crystal & space group & functional & remark & formation energy [eV/atom] \\
\hline
trigonal ZrSnS4 & P-3m1, #164 & PET-MAD-S 1.6 (machine-learned potential) & doubtful: it includes the strain energy of another functional's geometry & -1.17 \\
hexagonal Fe3TlTe3 & P63/m, #176 & DFT (LDA) & - & -0.09 \\
ScLaBiAlO6 & R3 & DFT (PBEsol) & - & -2.93 \\
LuIn2GaO6 & P-6m2 & DFT (PBE) & doubtful & -2.02 \\